MnSnGeO6 (P42nm), (101) surface, ending in O over GeO, from the bulk band edges / r²SCAN+U / E_vac − E_CBM 6.69 eV
calcium azide (Ca(N3)2) (Fddd), (011)-oriented surface, top layer N, then N, N and Ca, from the bulk band edges / r2SCAN / E_vac − E_CBM 2.92 eV
K2MgCl4 (I4/mmm), (101) surface, ending in half a plane of Cl over K, from the bulk band edges / HSE06 / E_vac − E_CBM 1.09 eV
FeVO4·H2O(001) surface (P-1), top layer O, then O and FeH2, from the bulk band edges / HSE06 / E_vac − E_CBM 4.64 eV
Mg3NF3(110) surface (Pm-3m), top layer half a layer of Mg2F2, then MgNF, from the bulk band edges / r2SCAN / E_vac − E_CBM -0.70 eV
AgGaSeS(11-1) surface (Cc), top layer Se, then Ga, from the bulk band edges / HSE06 / E_vac − E_CBM 4.40 eV
Ag2CdGeS4(110) surface (Pna2_1), top layer S, then Ag3GeS, from the bulk band edges / HSE06 / E_vac − E_CBM 4.63 eV
AgBiCu2F8 (I422), (001) surface, ending in half a plane of Cu over 4 F, from the bulk band edges / HSE06 / E_vac − E_CBM 3.96 eV
CuAu-ordered GaAlN2(100) surface, top layer GaN, then AlN, from the bulk band edges / r2SCAN / E_vac − E_CBM 2.99 eV
Na2Cu2Si4O11(010) surface (P-1), top layer Na, then O and Si, from the bulk band edges / r2SCAN / E_vac − E_CBM 3.15 eV
thallium carbonate (Tl2CO3) (C2/m), (100)-oriented surface, top layer Tl, then Tl and CO3, from the bulk band edges / HSE06 / E_vac − E_CBM 2.07 eV
rubidium hypophosphite (RbH2PO2) (Pnma), (001)-oriented surface, top layer 2 H, then Rb, from the bulk band edges / r2SCAN / E_vac − E_CBM 0.10 eV
BaMgMnF7 (barium magnesium manganese fluoride) (P2_1/c), (12-1)-oriented surface, top layer 4 F, then F, from the bulk band edges / r²SCAN+U / E_vac − E_CBM 5.47 eV
IrSbS (Pca21), (100) surface, ending in SbS over Ir, from the bulk band edges / HSE06 / E_vac − E_CBM 4.04 eV
C10H8Br4CdN2(11-2) surface (P2_1/c), top layer H (out of C5H4Br), then CH (out of C3NH2), CBr (out of CdC4H2Br2), C (out of C3NH2), C2H (out of C5H4Br), N, HBr (out of HBr2) and Cd, from the bulk band edges / HSE06 / E_vac − E_CBM 2.63 eV
SnGeTe2(100) surface (Pnma), top layer 2 Te, then Sn, from the bulk band edges / r²SCAN+rVV10 / E_vac − E_CBM 4.35 eV